Computed values

HSE06 hybrid DFT gives HgRuMo (No. 107) a Debye temperature from elastic constants of 320.4 K.
HSE06 hybrid DFT gives AlGa2HgBa (No. 119) a density of states within about 0.2 eV of the Fermi energy of 0.252 states/eV per atom, a G_Hill of 36.69 GPa, an aggregate Young's modulus Y (VRH) of 88.76 GPa, a C11 of 92.05 GPa, a C12 of 20.43 GPa and a C13 of 34.51 GPa.
DFT-LDA gives Ir2SrO6 (No. 162) a net magnetic moment μ of 0.17 μB/atom.
DFT-LDA predicts that GeSi6C (No. 156) (ε_biax = +1.5% in the (0001) plane) has a lowest ω_opt(Γ) (< 0 if imaginary) of 67.63 cm⁻¹.
PET-OMat-S+D3(BJ) (machine-learned potential) predicts that InGa2AlO6 (R-3) has a volume per atom of 10.7 Å^3/atom.
rVV10 gives SnTiCu2O6 (No. 25) (remark: not the ground state) a formation energy of -1.61 eV atom⁻¹.
PET-OMAD-S (machine-learned potential) predicts that AlGaInN3 (No. 8) has a volume per atom of 12.3 Å^3/atom.
GGA-PBEsol predicts that Hg2PdRb2Cl8 (No. 12) (under +0.75% shear between [010] and [001]) has an energy difference ΔE with respect to the unstrained lattice of -0.004 meV/atom and a σ_shear of 0.013 GPa.
DD-r²SCANH gives SnZnSc2O6 (No. 146) a calculated E_gap of 5.84 eV.
GGA-PBEsol gives Sr3Ti2GeO9 (P-3m1) an isotropically averaged refractive index n(λ → ∞) of 2.353 and a refractive index difference n_e − n_o of -0.018.
M08-SO predicts that Ba2CoI6 (No. 12) has a net magnetic moment μ of 0.33 μB/atom.
HSE06 hybrid DFT gives Ru2Ge3 (P-4c2) a calculated E_gap of 0.78 eV. In the lab, it shows a band gap of 0.34 eV (tetragonal high-temperature phase, high-temperature phase, gap derived from resistivity, resistivity vs temperature).
GGA-PBEsol predicts that Ga3InAu4Hf4 (No. 215) has a volume per atom of 20.3 Å^3/atom.
PET-OMat-S+D3(BJ) (machine-learned potential) gives Cd6MgSe6Te (No. 160) a lowest ω_opt(Γ) (< 0 if imaginary) of 16.75 cm⁻¹.
GGA-PBEsol predicts that PbSn4Se5 (No. 87) (under an applied pressure of 2 GPa) has a lowest ω_opt(Γ) (< 0 if imaginary) of 43.23 cm⁻¹.
r2SCAN meta-GGA predicts that Rb3CO3F (No. 176) has a max. Γ phonon freq. (computed cell) of 1406 cm⁻¹.
MACE-MPA-0 (machine-learned potential) predicts that Mg3LiGe8 (No. 166) (remark: without LO-TO splitting) has a top zone-centre optical mode of 270 cm⁻¹.
r2SCAN meta-GGA predicts that Ag3Pd (No. 139) has a density of 10.76 g cm⁻³, an average nearest-neighbor distance ⟨d_NN⟩ of 2.850 Å, an a-axis length of 4.088 Å, a cell parameter along the c axis of 7.946 Å and a minimum distance from Pd to any other atom of 2.850 Å.
PET-OMat-S (machine-learned potential) gives GaAgSc (No. 187) a G_Hill of 41.86 GPa, an aggregate Young's modulus Y (VRH) of 107.5 GPa, a C11 of 166.3 GPa, a C12 of 68.13 GPa, a C13 of 48.26 GPa and a C33 of 108.5 GPa.
GGA-PBEsol predicts that CdZnSeTe (Pmm2) (+3% biaxial strain in the (001) plane) has an energy difference ΔE with respect to the unstrained lattice of 7.620 meV/atom and a ⟨σ_∥⟩ (tension positive) of 1.482 GPa.
PET-OMat-S (machine-learned potential) predicts that Ag3AuSc4 (No. 123) has a volume per atom of 20.2 Å^3/atom.
PET-OMat-S (machine-learned potential) gives MgCdGe2Bi3As (No. 1) a formation energy of 0.07 eV atom⁻¹.
r²SCAN+D3(BJ)-ATM gives GaInB3As5 (No. 8) a volume per atom of 17.6 Å^3/atom.
GLLB-SC gives Zn3MgS2Te2 (No. 5) (under uniaxial strain of +1.6% in the [100] direction, other dimensions fixed) a calculated smallest direct gap of 2.724 eV.
HSE06 hybrid DFT gives PdBa2H4 (No. 139) a calculated E_gap of 2.11 eV.
r2SCAN meta-GGA gives Cu2BaSi (No. 59) a volume per atom of 21.1 Å^3/atom.
HSE06 hybrid DFT gives AuPd7 (No. 225) a volume per atom of 15.3 Å^3/atom.
mBEEF gives CoIr (No. 70) a density of states within about 0.4 eV of the Fermi energy of 1.048 states/eV per atom, a spin polarisation in the vicinity of the Fermi level of -15.30 % and a largest local magnetic moment (spin contribution) of 1.794 μB.
r2SCAN meta-GGA predicts that Ta2N (No. 194) has a volume per atom of 13.4 Å^3/atom.
GGA-PBEsol predicts that Sr4S3Se (No. 221) has an ε(0) of 11.8.
SCAN gives InCuZr (No. 216) a formation energy of -0.44 eV atom⁻¹.
PET-OMAD-S (machine-learned potential) predicts that Zr4SiC2P (No. 187) has a volume per atom of 15.6 Å^3/atom.